First-principles data

Ba2NiCuSb2 (space group P-6m2) | r2SCAN+rVV10 | PDOS(E_F) of barium 5d orbitals per eV per atom of Ba: 0.21 | PDOS(E_F) of nickel 3d orbitals per eV per atom of Ni: 1.43 | PDOS(E_F) of copper 3d orbitals per eV per atom of Cu: 0.098 | PDOS(E_F) of antimony 5s orbitals per eV per atom of Sb: 0.010 | PDOS(E_F) of antimony 5p orbitals per eV per atom of Sb: 0.44
trigonal MnTi3C2As2 (space group No. 156) | r2SCAN meta-GGA | PDOS(E_F) of titanium 3d orbitals per eV per atom of Ti: 0.70 | PDOS(E_F) of manganese 3d orbitals per eV per atom of Mn: 0.72 | PDOS(E_F) of carbon 2p orbitals per eV per atom of C: 0.13 | PDOS(E_F) of arsenic 4s orbitals per eV per atom of As: 0.013 | PDOS(E_F) of arsenic 4p orbitals per eV per atom of As: 0.28